Simulation summary

rev-vdW-DF2 gives the reaction Al(CH3CH(CH2)CH3)2* + Ni(tmeda)Cl2* → Al(CH3CH(CH2)CH3)2Cl* + Ni(tmeda)Cl* on Al-terminated NiAl(100) (tmeda: tetramethylethylenediamine) (remark: the saddle has no imaginary mode on a rigid slab; the barrier may be far too high, as the path may not begin at the reactant's lowest pose) a TS Ni···Cl distance (bond cleavage) of 3.75 Å, an Al-Cl separation at the saddle point for the nascent bond of 3.60 Å and a ΔZPE‡ (forward) of -0.04 eV.

rev-vdW-DF2 gives the formation of NiCl* and Cl* from NiCl2* on the Ni/Si-terminated NiSi(111) slab with H preadsorbed at an areal density of 2.6 nm⁻² (cell cross-section 1.16 nm^2) (remark: the layer rearranges into a higher form than its reference, and a lower one may exist) a TS Ni···Cl distance (bond cleavage) of 3.16 Å, a magnitude of the TS imaginary frequency with the slab atoms held fixed of 92 cm^-1, a Q_ads^TS (Bader, net) of -1.21 e and a ΔZPE‡ (forward) of -0.01 eV.